| crystal | theory | remark | result | measured |
|---|---|---|---|---|
| K0.5Ag0.5TaO3/K0.5Na0.5TaO3 on K0.5Na0.5TaO3(001) | a dielectric-dependent hybrid + SOC | - | Ev(K₀.₅Ag₀.₅TaO₃) - Ev(K₀.₅Na₀.₅TaO₃) 0.311 eV; theoretical bandgap of K₀.₅Ag₀.₅TaO₃ 3.587 eV; theoretical bandgap of K₀.₅Na₀.₅TaO₃ 3.946 eV | - |
| junction between ZnSSe (75% Se) and Ge, coherently strained to (110)-oriented Ge | HSE06 + SOC | - | Ev(ZnS₀.₂₅Se₀.₇₅) - Ev(Ge) -1.631 eV; theoretical bandgap of ZnS₀.₂₅Se₀.₇₅ 2.370 eV; theoretical bandgap of Ge 0.716 eV | - |
| junction between Sr₀.₅Ca₀.₅HfO₃ and SrSn₀.₇₅Ti₀.₂₅O₃, coherently strained to (001)-oriented GdScO₃ | a dielectric-dependent hybrid + SOC | - | Ev(Sr₀.₅Ca₀.₅HfO₃) - Ev(SrSn₀.₇₅Ti₀.₂₅O₃) 0.050 eV; theoretical bandgap of Sr₀.₅Ca₀.₅HfO₃ 6.388 eV; theoretical bandgap of SrSn₀.₇₅Ti₀.₂₅O₃ 5.310 eV | - |
| junction between Al₀.₃₇₅Ga₀.₆₂₅As₀.₂₅Sb₀.₇₅ and In₀.₂₅Al₀.₇₅As₀.₂₅Sb₀.₇₅, coherently strained to (001)-oriented InAs | HSE06 + SOC | - | Ev(Al₀.₃₇₅Ga₀.₆₂₅As₀.₂₅Sb₀.₇₅) - Ev(In₀.₂₅Al₀.₇₅As₀.₂₅Sb₀.₇₅) 0.163 eV; theoretical bandgap of In₀.₂₅Al₀.₇₅As₀.₂₅Sb₀.₇₅ 1.460 eV | - |
| Ge/AlAs on GaAs(110) | HSE06 + SOC | - | Ev(Ge) - Ev(AlAs) 1.259 eV; theoretical bandgap of Ge 0.711 eV; theoretical bandgap of AlAs 1.969 eV | the interface of Ge with AlAs: valence band offset = 0.95 eV (Ge's edge is the higher) |
| junction between K₀.₅Na₀.₅TaO₃ and BaTiO₃, coherently strained to (001)-oriented GdScO₃ | a dielectric-dependent hybrid + SOC | - | Ev(K₀.₅Na₀.₅TaO₃) - Ev(BaTiO₃) -0.444 eV; theoretical bandgap of K₀.₅Na₀.₅TaO₃ 3.912 eV; theoretical bandgap of BaTiO₃ 3.199 eV | - |
| junction between BaSnO₃ and PbHf₀.₂₅Sn₀.₇₅O₃, coherently strained to (001)-oriented PrScO₃ | a dielectric-dependent hybrid + SOC | - | Ev(BaSnO₃) - Ev(PbHf₀.₂₅Sn₀.₇₅O₃) -1.098 eV; theoretical bandgap of BaSnO₃ 3.555 eV; theoretical bandgap of PbHf₀.₂₅Sn₀.₇₅O₃ 3.435 eV | - |
| junction between K₀.₅Ag₀.₅NbO₃ and Ca₀.₅Pb₀.₅SnO₃, coherently strained to (001)-oriented Ca₀.₅Pb₀.₅SnO₃ | a dielectric-dependent hybrid + SOC | - | Ev(K₀.₅Ag₀.₅NbO₃) - Ev(Ca₀.₅Pb₀.₅SnO₃) -0.334 eV; theoretical bandgap of K₀.₅Ag₀.₅NbO₃ 2.704 eV; theoretical bandgap of Ca₀.₅Pb₀.₅SnO₃ 3.340 eV | - |
| BaTiO3/SrHf0.25Sn0.75O3 on BaTiO3(001) | a dielectric-dependent hybrid + SOC | - | Ev(BaTiO₃) - Ev(SrHf₀.₂₅Sn₀.₇₅O₃) 0.959 eV; theoretical bandgap of BaTiO₃ 3.187 eV; theoretical bandgap of SrHf₀.₂₅Sn₀.₇₅O₃ 5.518 eV | - |
| In0.125Al0.875N/Al0.6875Ga0.3125N on GaN(0001) | HSE06 + SOC | this method failed a lab check: barrier for holes | Ev(In₀.₁₂₅Al₀.₈₇₅N) - Ev(Al₀.₆₈₇₅Ga₀.₃₁₂₅N) -0.046 eV | - |
| junction between PbTiO₃ and K₀.₅Na₀.₅NbO₃, coherently strained to (001)-oriented KNbO₃ | a dielectric-dependent hybrid + SOC | - | Ev(PbTiO₃) - Ev(K₀.₅Na₀.₅NbO₃) 0.998 eV; theoretical bandgap of PbTiO₃ 2.359 eV; theoretical bandgap of K₀.₅Na₀.₅NbO₃ 2.953 eV | - |
| junction between SiGe (93.75% Ge) and Zn₀.₃₁₂₅Mg₀.₆₈₇₅S₀.₈₇₅Te₀.₁₂₅, coherently strained to (110)-oriented Ge | HSE06 + SOC | - | Ev(Si₀.₀₆₂₅Ge₀.₉₃₇₅) - Ev(Zn₀.₃₁₂₅Mg₀.₆₈₇₅S₀.₈₇₅Te₀.₁₂₅) 2.135 eV; theoretical bandgap of Si₀.₀₆₂₅Ge₀.₉₃₇₅ 0.740 eV; theoretical bandgap of Zn₀.₃₁₂₅Mg₀.₆₈₇₅S₀.₈₇₅Te₀.₁₂₅ 3.169 eV | - |
| SrSnO3/Ba0.5Pb0.5Hf0.75Ti0.25O3 on Ba0.5Pb0.5Hf0.75Ti0.25O3(001) | a dielectric-dependent hybrid + SOC | - | Ev(SrSnO₃) - Ev(Ba₀.₅Pb₀.₅Hf₀.₇₅Ti₀.₂₅O₃) -0.998 eV; theoretical bandgap of SrSnO₃ 4.061 eV; theoretical bandgap of Ba₀.₅Pb₀.₅Hf₀.₇₅Ti₀.₂₅O₃ 3.719 eV | - |
| junction between GaAsP (62.5% P) and CdMgS (50% Cd), coherently strained to (110)-oriented GaAs | HSE06 + SOC | - | Ev(GaAs₀.₃₇₅P₀.₆₂₅) - Ev(Cd₀.₅Mg₀.₅S) 1.715 eV; theoretical bandgap of GaAs₀.₃₇₅P₀.₆₂₅ 1.691 eV; theoretical bandgap of Cd₀.₅Mg₀.₅S 3.119 eV | - |
| junction between MgZnO (12.5% Mg) and ZnO, coherently strained to (0001)-oriented ZnO | HSE06 + SOC | this method failed a lab check: barrier for holes | Ev(Mg₀.₁₂₅Zn₀.₈₇₅O) - Ev(ZnO) -0.093 eV | - |
| Si0.03125Ge0.96875/AlAs0.875Sb0.125 on GaAs(110) | HSE06 + SOC | - | Ev(Si₀.₀₃₁₂₅Ge₀.₉₆₈₇₅) - Ev(AlAs₀.₈₇₅Sb₀.₁₂₅) 0.942 eV; theoretical bandgap of Si₀.₀₃₁₂₅Ge₀.₉₆₈₇₅ 0.720 eV; theoretical bandgap of AlAs₀.₈₇₅Sb₀.₁₂₅ 1.599 eV | - |
| junction between Ba₀.₅Pb₀.₅TiO₃ and YAl₀.₂₅In₀.₇₅O₃, coherently strained to (001)-oriented KTaO₃ | a dielectric-dependent hybrid + SOC | - | Ev(Ba₀.₅Pb₀.₅TiO₃) - Ev(YAl₀.₂₅In₀.₇₅O₃) 0.756 eV; theoretical bandgap of Ba₀.₅Pb₀.₅TiO₃ 2.585 eV; theoretical bandgap of YAl₀.₂₅In₀.₇₅O₃ 5.266 eV | - |
| junction between PbSnO₃ and LaScO₃, coherently strained to (001)-oriented NdScO₃ | a dielectric-dependent hybrid + SOC | - | Ev(PbSnO₃) - Ev(LaScO₃) 0.646 eV; theoretical bandgap of PbSnO₃ 3.064 eV; theoretical bandgap of LaScO₃ 6.184 eV | - |
| junction between Ca₀.₅Pb₀.₅GeO₃ and CaHfO₃, coherently strained to (001)-oriented LaGaO₃ | a dielectric-dependent hybrid + SOC | - | Ev(Ca₀.₅Pb₀.₅GeO₃) - Ev(CaHfO₃) 1.116 eV; theoretical bandgap of Ca₀.₅Pb₀.₅GeO₃ 1.802 eV; theoretical bandgap of CaHfO₃ 6.707 eV | - |
| junction between AlGaN (50% Al) and In₀.₀₆₂₅Al₀.₈₁₂₅Ga₀.₁₂₅N, coherently strained to (0001)-oriented AlN | HSE06 + SOC | this method failed a lab check: barrier for holes | Ev(Al₀.₅Ga₀.₅N) - Ev(In₀.₀₆₂₅Al₀.₈₁₂₅Ga₀.₁₂₅N) 0.203 eV | - |
| junction between AlGaN (68.75% Al) and AlGaN (87.5% Al), coherently strained to (0001)-oriented AlN | HSE06 + SOC | this method failed a lab check: barrier for holes | Ev(Al₀.₆₈₇₅Ga₀.₃₁₂₅N) - Ev(Al₀.₈₇₅Ga₀.₁₂₅N) 0.222 eV | - |
| junction between LaAl₀.₇₅Sc₀.₂₅O₃ and Ba₀.₅Sr₀.₅GeO₃, coherently strained to (001)-oriented SrTiO₃ | a dielectric-dependent hybrid + SOC | - | Ev(LaAl₀.₇₅Sc₀.₂₅O₃) - Ev(Ba₀.₅Sr₀.₅GeO₃) -0.031 eV; theoretical bandgap of LaAl₀.₇₅Sc₀.₂₅O₃ 6.115 eV; theoretical bandgap of Ba₀.₅Sr₀.₅GeO₃ 1.416 eV | - |
| β-AlGaO3/β-Al0.5In0.5GaO3 on β-Ga2O3(010) | a dielectric-dependent hybrid + SOC | this method failed a lab check: barrier for holes | Ev(β-AlGaO₃) - Ev(β-Al₀.₅In₀.₅GaO₃) -0.235 eV | - |
| junction between β-Al₀.₅In₀.₅GaO₃ and β-Ga₂O₃, coherently strained to (010)-oriented β-Al₀.₅In₀.₅GaO₃ | a dielectric-dependent hybrid + SOC | this method failed a lab check: barrier for holes | Ev(β-Al₀.₅In₀.₅GaO₃) - Ev(β-Ga₂O₃) 0.131 eV | - |